{"compound": "gaseous MoO(NH2)2⁺", "system": "doublet, cation of: diamidooxomolybdenum", "method": "ωB97X-D3(BJ)", "Hirshfeld charge on the Mo atom [e]": 1.04, "Hirshfeld charge on the O atom [e]": -0.23, "Hirshfeld charge on each amido ligand [e]": 0.10, "Hirshfeld spin population on the Mo atom": 1.01, "Hirshfeld spin population on the O atom": -0.01, "Hirshfeld spin population on each amido ligand": 0.00}
{"compound": "amorphous TiO2 surface with an OH density of 4.1 nm⁻²", "system": "H2 adsorbed on a full inhibitor layer of aniline (bound by aniline + OH* → C6H6N* + H2O; 2.7 per nm²), 1.46 nm² cell", "method": "r2SCAN+rVV10", "remark": "one patch of a glass that a learned potential made", "shortest distance from the molecule's H to the surface's Ti [Å]": 3.31, "net Bader charge of the adsorbed molecule [e]": 0.00}